At the optPBE-vdW level, the (11-20) surface of RuCo3 in P-6m2 (3.8 Å film) shows a work function of 4.62 eV.
At the DFT-r2SCAN level, tetragonal ordered Ti$_{2}$Ge$_{0.5}$Si$_{0.5}$ (101) in P4/mcc (3.9-Å-thick slab) shows a work function of 3.80 eV.